Simulation summary

BaB₂H₂ in P3̄m1 by MACE-MPA-0 (machine-learned potential) → volume 11.6 Å3/atom